| Crystal | Space group | System | Method | Remark | Result |
|---|---|---|---|---|---|
| Ir (iridium) | Fm3̄m | C–vacancy complex, C at a site neighboring 5 Ir | r²SCAN+rVV10 on rescaled r²SCAN geometries | not checked against measurements | binding energy E_b between the vacancy and the C interstitial (zero-point vibrations omitted, positive if binding is favourable) 1.16 eV; vacancy trap binding energy for the carbon interstitial (attraction positive, r2SCAN ZPVE included) 1.16 eV |
| RuSi (ruthenium monosilicide) | Pm3̄m | V_Ru–C complex, C adjacent to 2 Si and 3 Ru | DFT-r2SCAN | not checked against measurements | binding energy E_b between the vacancy and the C interstitial (zero-point vibrations omitted, positive if binding is favourable) 1.02 eV; E_b of interstitial C to the vacancy (with ZPE, E_b > 0 for attraction) 1.02 eV |
| AuAl2 | Fm-3m | C trapped at a vacancy of Au, C next to 6 Al | PBEsol on rescaled r²SCAN geometries | not checked against measurements | binding energy E_b between the vacancy and the C interstitial (zero-point vibrations omitted, positive if binding is favourable) 2.49 eV; vacancy trap binding energy for the carbon interstitial (attraction positive, r2SCAN ZPVE included) 2.55 eV |
| ZrN (zirconium nitride) | Fm3̄m | V_Zr–C complex, 1-fold N-coordinated C, matrix N moved away from the lattice positions | DFT-r2SCAN | not checked against measurements | binding energy E_b between the vacancy and the C interstitial (zero-point vibrations omitted, positive if binding is favourable) 0.91 eV; E_b of interstitial C to the vacancy (with ZPE, E_b > 0 for attraction) 0.88 eV |
| Ni | Fm-3m | C trapped at a vacancy, ferromagnetic, C next to 6 Ni | RPBE | not checked against measurements | binding energy E_b between the vacancy and the C interstitial (zero-point vibrations omitted, positive if binding is favourable) 0.12 eV; E_b of interstitial C to the vacancy (with ZPE, E_b > 0 for attraction) 0.12 eV |
| TiSi₂ (titanium disilicide) | Fddd | V_Ti–C complex, C at a site neighboring 4 Si | PBEsol on rescaled r²SCAN geometries | not checked against measurements | binding energy E_b between the vacancy and the C interstitial (zero-point vibrations omitted, positive if binding is favourable) 0.48 eV; vacancy trap binding energy for the carbon interstitial (attraction positive, r2SCAN ZPVE included) 0.48 eV |
| PtAl2 | Fm-3m | C trapped at a vacancy of Al, C next to 4 Al and 1 Pt, host Pt displaced off the lattice sites | DFT-r2SCAN | not checked against measurements; a lower, broken-up form of the interstitial isn't counted | binding energy E_b between the vacancy and the C interstitial (zero-point vibrations omitted, positive if binding is favourable) 1.05 eV; E_b of interstitial C to the vacancy (with ZPE, E_b > 0 for attraction) 1.07 eV |
| Mo (molybdenum) | Im3̄m | C–vacancy complex, C at a site neighboring 5 Mo | PBEsol on rescaled r²SCAN geometries | not checked against measurements | binding energy E_b between the vacancy and the C interstitial (zero-point vibrations omitted, positive if binding is favourable) 1.63 eV; vacancy trap binding energy for the carbon interstitial (attraction positive, r2SCAN ZPVE included) 1.65 eV |
| TiAl (titanium aluminide) | P4/mmm | V_Al–C complex, C adjacent to 4 Ti and 1 Al | DFT-r2SCAN | not checked against measurements; run without spin, though r2SCAN would give the crystal moments | binding energy E_b between the vacancy and the C interstitial (zero-point vibrations omitted, positive if binding is favourable) 0.20 eV; E_b of interstitial C to the vacancy (with ZPE, E_b > 0 for attraction) 0.21 eV |
| Fe | Im-3m | C trapped at a vacancy, ferromagnetic, C next to 5 Fe | r²SCAN on rescaled RPBE geometries | not checked against measurements; this functional tends to overestimate metals' moments | binding energy E_b between the vacancy and the C interstitial (zero-point vibrations omitted, positive if binding is favourable) 0.27 eV; C–vacancy binding energy (relative to interstitial C, positive for attraction, including RPBE zero-point energy) 0.29 eV |
| NiAl | Pm-3m | C trapped at a vacancy of Al, C next to 5 Ni and 1 Al, host Ni displaced off the lattice sites | DFT-r2SCAN | not checked against measurements; the lone vacancy reconstructs, with one Ni atom moved from its own site to a site of Al | binding energy E_b between the vacancy and the C interstitial (zero-point vibrations omitted, positive if binding is favourable) 1.31 eV; E_b of interstitial C to the vacancy (with ZPE, E_b > 0 for attraction) 1.31 eV |
| TiAl₃ (titanium trialuminide) | I4/mmm | V_Ti–C complex, C adjacent to 4 Al and 1 Ti | DFT-r2SCAN | not checked against measurements; a site further from the vacancy may bind it more | binding energy E_b between the vacancy and the C interstitial (zero-point vibrations omitted, positive if binding is favourable) -0.37 eV; E_b of interstitial C to the vacancy (with ZPE, E_b > 0 for attraction) -0.36 eV |
| Ti | P63/mmc | C trapped at a vacancy, C next to 6 Ti | PBEsol on rescaled r²SCAN geometries | not checked against measurements; a site further from the vacancy may bind it more | binding energy E_b between the vacancy and the C interstitial (zero-point vibrations omitted, positive if binding is favourable) -0.02 eV; vacancy trap binding energy for the carbon interstitial (attraction positive, r2SCAN ZPVE included) -0.02 eV |
| Ni₃Si (trinickel silicide) | Pm3̄m | V_Ni–C complex, C at a site neighboring 5 Ni | r²SCAN+rVV10 on rescaled r²SCAN geometries | not checked against measurements | binding energy E_b between the vacancy and the C interstitial (zero-point vibrations omitted, positive if binding is favourable) 0.55 eV; vacancy trap binding energy for the carbon interstitial (attraction positive, r2SCAN ZPVE included) 0.56 eV |
| Al₃Sc (scandium trialuminide) | Pm3̄m | V_Sc–C complex, C adjacent to 4 Al and 1 Sc | r²SCAN+rVV10 on rescaled r²SCAN geometries | not checked against measurements; a site further from the vacancy may bind it more | binding energy E_b between the vacancy and the C interstitial (zero-point vibrations omitted, positive if binding is favourable) -0.14 eV; vacancy trap binding energy for the carbon interstitial (attraction positive, r2SCAN ZPVE included) -0.14 eV |
| Ta (tantalum) | Im3̄m | C–vacancy complex, C at a site neighboring 6 Ta | RPBE on rescaled r²SCAN geometries | not checked against measurements | binding energy E_b between the vacancy and the C interstitial (zero-point vibrations omitted, positive if binding is favourable) 0.41 eV; vacancy trap binding energy for the carbon interstitial (attraction positive, r2SCAN ZPVE included) 0.41 eV |